Compound; Case; Method; Remark; Defect formation energy with the hydrogen-passivated site as the starting structure, charge 0 [eV]; Defect formation energy with the hydrogen-passivated site as the starting structure, charge -1 [eV]
O dangling bond singly back-bonded to Ge near the interface of GeO2 on an Ge(111) substrate; 5.3 Å into the amorphous GeO2 from interface 2, Fermi level at the VBM of Ge, against H2 molecules; HISS; "one site in one model; not checked against measurements"; 3.19; 2.94